DFT results

Task: estimate the DFT (r2SCAN) result for cubic perovskite sodium metatantalate (remark: doubtful).
Answer: electron effective mass 0.42 m0

Task: estimate the MS2 result for LaYSc2O6 (space group P4/mmm).
Answer: electron effective mass 0.58 m0

Q: What does DFT (PBE) give for ordered W0.25Mo0.75O3 (space group Pm) (+4.5% equibiaxial strain in (001), other strain components zero)?
A: The electron effective mass is 1.62 m0.

Q: What does DFT (r2SCAN) give for GeSi3O8 (space group P3) (-0.5% biaxial strain in the (0001) plane)?
A: The electron effective mass is 0.60 m0.

Task: estimate the DFT (PBEsol) result for MgMnTe2 (space group P3m1) (remark: not the ground state; doubtful).
Answer: electron effective mass 2.73 m0

Q: What does DFT (LDA) give for LaYAl2O6 (space group R32) (-0.5% isotropic strain within the (0001) plane)?
A: The electron effective mass is 1.28 m0.

Q: What does DFT (PBE) give for rubidium hexafluoroarsenate(V) (RbAsF6) (space group R-3) (-1.6% strain applied along the [0001] axis)?
A: The electron effective mass is 1.09 m0.

Q: What does DFT (PBE) give for Os4GeSi3 (space group R3) (-3% biaxial strain in the (11-20) plane) (remark: doubtful: the gap is so narrow that the bands may be inverted)?
A: The electron effective mass is 0.78 m0.